* SrB2S4(0 1 0) surface [P21/c, no. 14], terminated by S over B: DFT (r2SCAN) outward relaxation of surface S atoms relative to the slab center -0.26 Å
* Ba12V4O19(0 0 1) surface [C2/m, no. 12], terminated by half a layer of Ba2O over Ba: DFT (r2SCAN) outward relaxation of surface Ba atoms relative to the slab center -0.24 Å, outward relaxation of surface O atoms relative to the slab center -0.09 Å
* Sr5Cu2O8(1 0 1) surface [I4/mmm, no. 139], terminated by half a layer of O over 2 Sr: DFT (r2SCAN) outward relaxation of surface O atoms relative to the slab center -0.22 Å
* Mn2O(BO3) [P21/c], (10-1) surface, ending in O (out of Mn2O3B) over Mn2O2B (out of Mn2O3B) and O: r2SCAN+U outward relaxation of surface O atoms relative to the slab center -0.28 Å
* TiCl3 [C2/c], (001) surface, ending in 3 Cl over 2 Ti, pattern: 2 of 2 that end so: r2SCAN+U+rVV10 outward relaxation of surface Cl atoms relative to the slab center 0.01 Å
* Zr6CO(10-10) surface [R32, no. 155], terminated by Zr6CO over Zr6CO: DFT (r2SCAN) outward relaxation of surface O atoms relative to the slab center -0.19 Å, outward relaxation of surface C atoms relative to the slab center -0.31 Å
* barium selenite (BaSeO3) [P21/m, no. 11], (1 1 -1)-oriented surface, terminated by O over SeO: DFT (r2SCAN) outward relaxation of surface O atoms relative to the slab center -0.08 Å
* HfAg [P4/nmm], (100) surface, ending in half a plane of HfAg over HfAg: DFT (r2SCAN) outward relaxation of surface Ag atoms relative to the slab center -0.05 Å, outward relaxation of surface Hf atoms relative to the slab center -0.22 Å
* Cr3RhN(1 1 0) surface [Pm-3m, no. 221], terminated by half a layer of Cr over CrRhN: DFT (r2SCAN) outward relaxation of surface Cr atoms relative to the slab center -0.28 Å
* Sc2Rh5ZnB2 [P4/mbm], (110) surface, ending in half a plane of Zn over ScRh2: DFT (r2SCAN) outward relaxation of surface Zn atoms relative to the slab center -0.13 Å
* V2Te9(1 1 -1) surface [C2/c, no. 15], terminated by Te over Te and Te: r2SCAN+rVV10 outward relaxation of surface Te atoms relative to the slab center 0.02 Å
* La4IrSe2S(1 0 0) surface [P2/m, no. 10], terminated by half a layer of SeS over La: r2SCAN+rVV10 outward relaxation of surface S atoms relative to the slab center -0.21 Å, outward relaxation of surface Se atoms relative to the slab center -0.10 Å
* Sn3Te2S [Immm], (011) surface, ending in half a plane of Sn over Te, Sn and S: r2SCAN+rVV10 outward relaxation of surface Sn atoms relative to the slab center -0.58 Å
* Sr3LaRhO6(11-20) surface [R-3c, no. 167], terminated by 2 Sr over 2 O: DFT (r2SCAN) outward relaxation of surface Sr atoms relative to the slab center -0.23 Å
* antimony trisulfide (Sb2S3) [C2/m, no. 12], (0 0 1)-oriented surface, terminated by S over Sb: r2SCAN+rVV10 outward relaxation of surface S atoms relative to the slab center 0.01 Å
* Mn2Au5 [C2/m], (100) surface, ending in Au over Au and Mn: DFT (r2SCAN) outward relaxation of surface Au atoms relative to the slab center -0.25 Å
* hcp cadmium(0001) surface [P63/mmc, no. 194], terminated by Cd over Cd: DFT (r2SCAN) outward relaxation of surface Cd atoms relative to the slab center -0.12 Å
* Ti4O5 [I4/m], (001) surface, ending in Ti4O5 over Ti4O5: DFT (r2SCAN) outward relaxation of surface Ti atoms relative to the slab center -0.15 Å, outward relaxation of surface O atoms relative to the slab center 0.10 Å
* PdH [Fm-3m], (331) surface, ending in half a plane of H over Pd: DFT (r2SCAN) outward relaxation of surface H atoms relative to the slab center -0.27 Å
* ScMg2Ag(1 0 0) surface [F-43m, no. 216], terminated by half a layer of ScMg over MgAg: DFT (r2SCAN) outward relaxation of surface Sc atoms relative to the slab center -0.59 Å, outward relaxation of surface Mg atoms relative to the slab center -0.51 Å
* La2Zr2O5Se2(0 0 1) surface [I4/mmm, no. 139], terminated by Se over La: DFT (r2SCAN) outward relaxation of surface Se atoms relative to the slab center 0.05 Å
* La12MgIn3(1 1 4) surface [P4/mmm, no. 123], terminated by La12MgIn3 over La12MgIn3: DFT (r2SCAN) outward relaxation of surface In atoms relative to the slab center -0.23 Å, outward relaxation of surface Mg atoms relative to the slab center -0.07 Å
* rubidium cadmium bromide (RbCdBr3) [Pnma, no. 62], (0 0 1)-oriented surface, terminated by Br over Cd: r2SCAN+rVV10 outward relaxation of surface Br atoms relative to the slab center -0.91 Å
* Mg3Fe2O7 [Cmc21], (100) surface, ending in O over Mg: r2SCAN+U outward relaxation of surface O atoms relative to the slab center -0.05 Å